Computed values

Q: What does DFT (r2SCAN) give for Ti$_5$Zn$_4$Ga [P4/mmm]?
A: The ρ × λ (worst axis) is 27.9 ×10⁻¹⁶ Ω m² and the current spin polarization is -2 %.

Q: What does DFT (r2SCAN) give for Nb$_5$MoSb$_2$ [P-4m2]?
A: The ρ × λ (worst axis) is 22.8 ×10⁻¹⁶ Ω m².

Task: estimate the DFT (r2SCAN) result for Mg$_2$HfPt$_3$ [P-3m1].
Answer: ρ × λ (worst axis) 11.3 ×10⁻¹⁶ Ω m²

Task: estimate the DFT (r2SCAN) result for Ba$_3$Bi$_2$InO$_9$ [P-3m1].
Answer: ρ × λ (worst axis) 143 ×10⁻¹⁶ Ω m²

Task: estimate the DFT (r2SCAN) result for Hf$_5$Fe$_4$Rh [P4/mmm].
Answer: ρ × λ (worst axis) 73.5 ×10⁻¹⁶ Ω m²

Q: What does DFT (r2SCAN) give for LaAg$_2$F$_6$ [C2/m]?
A: The ρ × λ (worst axis) is 227 ×10⁻¹⁶ Ω m² and the current spin polarization is -100 %.

Task: estimate the DFT (r2SCAN) result for FeAlB [Pmma].
Answer: ρ × λ (worst axis) 30.1 ×10⁻¹⁶ Ω m² and current spin polarization 10 %

Task: estimate the DFT (r2SCAN) result for VPd2Pt3 [P21/m].
Answer: ρ × λ (worst axis) 19.7 ×10⁻¹⁶ Ω m²

Q: What does DFT (r2SCAN) give for Sc$_9$Sn$_3$C$_2$ [P-3m1]?
A: The ρ × λ (worst axis) is 40.8 ×10⁻¹⁶ Ω m² and the current spin polarization is -14 %.

Q: What does DFT (r2SCAN) give for Ta$_2$W$_3$Mo [Cmmm]?
A: The ρ × λ (worst axis) is 10.6 ×10⁻¹⁶ Ω m².

Task: estimate the DFT (r2SCAN) result for BaPd2AgIn4 [R-3m].
Answer: ρ × λ (worst axis) 36.7 ×10⁻¹⁶ Ω m²

Q: What does DFT (r2SCAN) give for ZrRh$_5$Zn$_2$ [I4/mmm]?
A: The ρ × λ (worst axis) is 15.9 ×10⁻¹⁶ Ω m².

Task: estimate the DFT (r2SCAN) result for La$_2$RuIr$_3$Si$_4$ [P-4m2].
Answer: ρ × λ (worst axis) 63.8 ×10⁻¹⁶ Ω m²

Q: What does DFT (r2SCAN) give for DyNiB4 [I4/mmm]?
A: The ρ × λ (worst axis) is 23.4 ×10⁻¹⁶ Ω m².

Task: estimate the DFT (r2SCAN) result for MgPd6As4 [P-6m2].
Answer: ρ × λ (worst axis) 25.6 ×10⁻¹⁶ Ω m²

Q: What does DFT (r2SCAN) give for Cr$_5$Te$_4$Se$_4$ [C2/m]?
A: The ρ × λ (worst axis) is 48.2 ×10⁻¹⁶ Ω m² and the current spin polarization is 41 %.

Q: What does DFT (r2SCAN) give for Sc$_2$CuGa$_3$ [Pmm2]?
A: The ρ × λ (worst axis) is 17.5 ×10⁻¹⁶ Ω m².

Task: estimate the DFT (r2SCAN) result for Sc$_3$CoAu [Fmmm].
Answer: ρ × λ (worst axis) 35.1 ×10⁻¹⁶ Ω m²

Task: estimate the DFT (r2SCAN) result for YIr$_6$B$_5$ [C2/m].
Answer: ρ × λ (worst axis) 38.9 ×10⁻¹⁶ Ω m²

Task: estimate the DFT (r2SCAN) result for YCu$_2$AlSi [I4mm].
Answer: ρ × λ (worst axis) 14.3 ×10⁻¹⁶ Ω m²

Q: What does DFT (r2SCAN) give for Au$_3$Al$_2$ [Pnma]?
A: The ρ × λ (worst axis) is 25.2 ×10⁻¹⁶ Ω m².

Q: What does DFT (r2SCAN) give for Ba3YBi2O9 [P-3m1]?
A: The ρ × λ (worst axis) is 184 ×10⁻¹⁶ Ω m².

Task: estimate the DFT (r2SCAN) result for Ta$_6$CrGa$_2$ [P-62m].
Answer: ρ × λ (worst axis) 26.6 ×10⁻¹⁶ Ω m²

Task: estimate the DFT (r2SCAN) result for Nb$_4$FeSi [P4/mcc].
Answer: ρ × λ (worst axis) 29.7 ×10⁻¹⁶ Ω m²